First-principles data

Compound, Symmetry, System, Method, Computed energy band gap [eV]
MgY₂Te₄ (110), "C2/m, #12", 12.2 Å film, DFT-HSE06, 2.03
Ag5In2Sn2, P-1, "(010) surface, 10.1 Å film", DFT-HSE06, 0.00
BaBi₂F₁₂, "P1̄, #2", "nanosheet, 1 layer", r2SCAN+D4, 3.77
ordered Sn₀.₂₅Si₀.₇₅, "Imm2, #44", -, DFT-HSE06, 0.69
MgSn7O8, Amm2, "sheet, 1 layer", rMS-RPBEl, 3.00
CdSbSe₂I (100), "C2/m, #12", 13.5 Å film, HISS+SOC, 1.38
K₂MnH₆, "Fm3̄m, #225", -, DFT (LDA), 1.98
NbPtSi (001), "Pnma, #62", 14.7 Å film, r2SCAN+rVV10, 0.00
Al5P2Sb3, Imm2, "(100) surface, 4.2 Å film", sX-LDA, 1.99
Co₄PtNi (110), "Pmm2, #25", 4.1 Å film, PBEsol+DMFT, 0.00
Ti3Ru2Cu, P4/mmm, -, HSEsol, 0.00
YCo₂Ni₂Sn₆, "Fmm2, #42", -, MS-PBEl, 0.00